DFT results

crystal  case  theory  remark  result
amorphous In-Ga-Zn oxide (In:Ga:Zn = 2:3:1)  Ga atom (bonded to 4 O; 3.90 Å from the defect) at an O vacancy holding one H (charge +1; as H on metal; the missing O was bonded to 1 In, 1 Ga and 1 Zn; nearest metals In at 1.7 Å, Zn at 2.1 Å, Ga at 2.4 Å, In at 3.2 Å and In at 3.4 Å)  LAK on r²SCAN geometries  such values missed their lab check; a learned potential made the glass; includes a lasting rearrangement of the glass  ⁷¹Ga quadrupolar coupling constant C_Q 20.3 MHz
Ga2O3 in the amorphous phase  Ga atom (bonded to 4 O; to 5 O without the defect; 2.36 Å from the defect) at an O vacancy (charge +2; the missing O was bonded to 3 Ga; nearest metals Ga at 2.4 Å, Ga at 2.5 Å, Ga at 2.7 Å, Ga at 3.1 Å and Ga at 3.7 Å)  LAK on r²SCAN geometries  such values missed their lab check; a learned potential made the glass; includes a lasting rearrangement of the glass  ⁷¹Ga quadrupolar coupling constant C_Q 16.7 MHz
a-GaZnO (Ga:Zn = 5:1)  Ga atom (bonded to 5 O; 2.95 Å from the defect) at interstitial H (charge -1; as a hydroxyl; nearest metals Ga at 2.5 Å, Zn at 2.6 Å, Ga at 2.7 Å, Zn at 2.8 Å and Ga at 3.0 Å)  r²SCAN  such values missed their lab check; a learned potential made the glass; metals trap two of the electrons  ⁷¹Ga quadrupolar coupling constant C_Q -22.3 MHz; η (EFG) 0.33
amorphous multicomponent oxide with In, Ga and Zn cations in a mole ratio of 1:4:1  Ga atom (bonded to 5 O at 1.87 to 1.95 Å), defect-free, quenched sample 4  r²SCAN with semicore states  such values missed their lab check; a learned potential made the glass  ⁷¹Ga quadrupolar coupling constant C_Q 25.4 MHz
a-InGaO (In:Ga = 1:1)  Ga atom (bonded to 4 O; 3.06 Å from the defect) at interstitial H (charge -1; as a hydroxyl; nearest metals Ga at 2.6 Å, In at 2.7 Å, In at 2.9 Å, In at 2.9 Å and Ga at 2.9 Å)  LAK on r²SCAN geometries  such values missed their lab check; a learned potential made the glass; metals trap two of the electrons, and in HSE06 such forms are almost never as stable as charge +1  ⁷¹Ga quadrupolar coupling constant C_Q -31.5 MHz
a-GaZnO (Ga:Zn = 1:1)  Ga atom (bonded to 4 O at 1.80 to 1.89 Å), defect-free, quenched sample 4  LAK on r²SCAN geometries  such values missed their lab check; a learned potential made the glass  ⁷¹Ga quadrupolar coupling constant C_Q 18.9 MHz
amorphous In-Ga-Zn oxide (In:Ga:Zn = 2:1:2)  Ga atom (bonded to 5 O; 2.95 Å from the defect) at interstitial H (charge -1; as a hydroxyl; nearest metals In at 2.7 Å, Zn at 2.7 Å, Zn at 2.7 Å, Ga at 2.9 Å and Zn at 3.0 Å)  r²SCAN  such values missed their lab check; a learned potential made the glass; metals trap two of the electrons, and in HSE06 such forms are almost never as stable as charge +1; includes a lasting rearrangement of the glass  ⁷¹Ga quadrupolar coupling constant C_Q -16.1 MHz; η (EFG) 0.61
a-GaZnO (Ga:Zn = 1:5)  Ga atom (bonded to 4 O; 3.53 Å from the defect) at an O vacancy holding one H (charge -1; as H on metal; the missing O was bonded to 2 Ga and 1 Zn; nearest metals Ga at 1.6 Å, Zn at 2.0 Å, Ga at 2.9 Å, Zn at 3.0 Å and Zn at 3.3 Å)  LAK on r²SCAN geometries  such values missed their lab check; a learned potential made the glass; metals trap two of the electrons, and in HSE06 such forms are almost never as stable as charge +1  ⁷¹Ga quadrupolar coupling constant C_Q -17.3 MHz